First-principles data

ordered Hf0.5Zr0.5O2 (Pc), C_O, O site, 2 Hf + 2 Zr neighbours at a mean 2.19 Å, net moment 1 μB at charge +5 and 0 μB at charge +4 by HISS (remark: it has rearranged away from the named sites; one charge is never the lowest (negative U); an unsure charge correction; a lower structure may be missing; the host also self-traps holes; such values missed their lab check) -> Eem^vert (h⁺ capture, initial q = +4) 0.63 eV, optical ionization energy (vertical) for hole detrapping from charge +5 4.02 eV
SiHCl3 adsorbed on bare Ta(110), coverage 0.81 per nm², intact by vdW-DF2 (remark: the same calculation in r2SCAN+rVV10 missed its lab check; at best metastable, as a reacted form is lower in r2SCAN+rVV10) -> E_slab+ads − E_slab − E_ads,free -0.33 eV
rutile TiO2 (P42/mnm), Mn on Ti's site, charge 0, spin 3/2, about D2h symmetry, nucleus: Ti with 6 O at 1.93 to 1.99 Å, 2.93 Å from the atom with the most spin, mean of 2 alike by HSE06 (remark: hardly checked against measurements for such a metal) -> principal value of A(⁴⁷Ti) with the smallest magnitude -1.64 MHz, intermediate-magnitude principal value of the ⁴⁷Ti hyperfine tensor -1.94 MHz, ⁴⁷Ti principal hyperfine coupling constant (largest in magnitude) -2.62 MHz, a_iso^core(⁴⁷Ti) 0.05 MHz
SiH3N(CH3)2(ads) → N(CH3)2(ads) + SiH3(ads) on Si-terminated TiSi2(111) (C54 phase) precovered with 10.3×10¹⁴ Cl atoms/cm², slab cell with a surface area of 1.36 nm² by rev-vdW-DF2 (remark: this method missed its lab check on clean surfaces' barriers; the layer has a lower arrangement that the search missed; the barrier may be too high, as the path starts above the reactants' lowest state; the surface itself rearranges; counts from the reactant's rearranged layer; the top may be too high, as its layer is in a higher form than the reactant's; may include a further rebuilding of the surface; DFT didn't follow the whole path) -> apparent activation barrier, referenced to the gas-phase reactant 2.21 eV
an extra N atom in amorphous W4N, mean over cells, without zero-point energy by RPBE on rescaled r²SCAN geometries (remark: not checked against measurements; the glass itself settled at a saddle, which makes this unsure; exchange with the host's own atoms wasn't searched, and may be easier; for H in metallic glasses such barriers are mostly above the measured ones; a learned potential made the glass) -> permeability activation energy EΦ per atom referenced to N2(g) 1.13 eV
OH-terminated amorphous HfO2 (6.7 OH nm⁻²), Ga atom (bonded to 3 Cl, and to O of the surface) of intact adsorbed GaCl3, adsorbate coverage of 0.84 per nm² by r²SCAN on r²SCAN+rVV10 geometries (remark: one small patch, and a learned potential made the glass; a bond of the surface opens) -> atoms-in-molecules (AIM) charge on Ga in the ground state 1.67 e, Bader charge of Ga with the core hole (hole charge included) 1.99 e, extra electrons in the adsorbate's Bader volumes with the core hole relative to the ground state (overestimate of charge transfer) 0.22
α-cristobalite SiO2(101) surface with 4.9 single silanol groups/nm², reaction O-Ge(OEt)3* + NH3 → O-Ge(NH2)(OEt)2* + EtOH (co-reactant's ligand exchange; following O-H* + Ge(OEt)4 → O-Ge(OEt)3* + EtOH; the grafted Ge is bonded to one O of the surface), A_cell = 1.63 nm² by r²SCAN+rVV10 (remark: not checked against measurements) -> pre-reaction adsorption energy (negative = energetically favorable) -0.74 eV, reaction energy from separated reactants to separated products 0.53 eV, reaction energy ΔE at the best site sampled, with reactants and products at infinite separation 0.27 eV, energy change on going from infinitely separated reactants to surface-bound products, before any desorb -0.36 eV, energy change on desorption of the product molecule (adsorbed → gas) 0.89 eV
CuAl2(001) surface reaction CH3CH(CH2)CH3* → CH3C(CH2)CH3* + H* (θ phase, Al-terminated slab, 8.2 at./nm² of preadsorbed N), slab cell with a surface area of 1.46 nm² by r²SCAN+rVV10//rev-vdW-DF2 (remark: the same calculation in rev-vdW-DF2 missed its lab check on clean surfaces' barriers; the layer has a lower arrangement that the search missed; the surface itself rearranges; the layer rearranges into a higher form than its reference, and a lower one may exist; the search may have missed a lower arrangement of the layer; may include a further rebuilding of the surface) -> change in transition-state energy from the clean surface, with both energies relative to the gas -0.34 eV